- substitutional N_O in the a-SiO₂-based stack between TaN(001) electrodes, O excess 4.0 nm⁻², in amorphous SiO₂, 9.5 Å from the outermost electrode layer at interface 1, site with 2 Si nearest neighbours, areal density 8.0×10¹³ cm⁻²: hybrid DFT (HSE06) (remark: one site in one model) minimum bond length at the N atom (N–Si bond) 1.610 angstrom
- amorphous multicomponent oxide with In, Ga and Zn cations in a mole ratio of 1:4:1, O atom (neighbours Ga at 1.80 Å (which has 4 O), Ga at 1.81 Å (4 O), Ga at 2.03 Å (6 O)), pristine, quenched model 6, 1 eV broadening, energies calibrated against the measured ZnO peak: LAK with a full core hole on r2SCAN geometries (remark: not checked against measurements; a learned potential made the glass) peak absorption cross section at the oxygen K edge (1st peak out of 3) 1.38 Mb, oxygen K-edge photoabsorption cross section at peak 2 of 3 0.78 Mb, O K-edge XAS peak height (absolute cross section, 3rd of 3 peaks) 0.37 Mb
- pristine AlN (101̄0) facet, surface N atom (bonded to 4 Al; 0.1 Å below the adsorbate-free surface's top heavy atom; one of 2 alike) beside reacted hexafluorobutadiene (split into 3 × F (on Al) and C4F3 (on Al and N)), θ = 1.08 nm⁻²: r2SCAN ΔSCF on r2SCAN+rVV10 geometries (remark: its lab check passed, but had no case like this; other products may be lower) E_B(N 1s) (adsorbate-free surface E_vac = 0, calibrated to one experimental line) 400.75 eV, N 1s BE shift from the substrate signal -0.36 eV, initial-state contribution to the N 1s core-level shift relative to the substrate peak -0.67 eV, final-state (screening) contribution to the N 1s binding energy shift from the substrate line 0.31 eV
- reaction CoCp(CO)2* → CoCp(CO)* + CO* on Si-terminated CoSi2(111) precovered with 5.4 CH3 per nm², surface cell area 1.49 nm²: RPBE//rev-vdW-DF2 (remark: the surface itself rearranges; the reactant is unbound in this method, so this means little) reaction barrier measured from the adsorbed reactant 0.15 eV
- Al₃Ti (titanium trialuminide) [I4/mmm], substrate-free layer, 2.97 nm thick, parallel to the (112) plane, D022-type, 13 atomic planes: PBEsol on rescaled r2SCAN geometries (remark: this method missed its lab check on elements' work functions) WF 4.19 eV
- amorphous gallium-zinc oxide (5:1 Ga:Zn), Ga atom (neighbours O at 1.92, 1.96, 1.99 and 2.06 Å; H at 1.60 Å; nearest metal Ga at 2.87 Å; 1.6 Å from the defect) at interstitial H (charge -1; as H on metal; nearest metals Ga at 1.6 Å, Zn at 2.0 Å, Ga at 3.1 Å, Zn at 3.1 Å and Zn at 3.2 Å): LAK on r2SCAN geometries (remark: such values missed their lab check; a learned potential made the glass; usually not the lowest form at this charge; includes a lasting rearrangement of the glass) C_Q(⁷¹Ga) 30.8 MHz, asymmetry parameter η of the electric field gradient tensor 0.84
- a single Sb adatom on Rh(100): transition-state theory on r2SCAN+rVV10 (remark: this method missed its lab check on barriers; the program warned about an electronic state; the prefactor is assumed, and may be tenfold off) exchange frequency per pathway with a surface atom at 25 °C 2.3e-15 s⁻¹, exchange frequency per pathway with a surface atom at 100 °C 6.4e-10 s⁻¹, exchange frequency per pathway with a surface atom at 250 °C 0.0010 s⁻¹, exchange frequency per pathway with a surface atom at 400 °C 2.8 s⁻¹
- the reaction cyclo[CH(SiI)CHCHCHCH]* → (Cp)* + SiI* on Si-terminated C49-TiSi2(021) (axes a < c < b): r2SCAN+rVV10//rev-vdW-DF2 (remark: the same calculation in rev-vdW-DF2 missed its lab check) reaction barrier measured from the adsorbed reactant 0.77 eV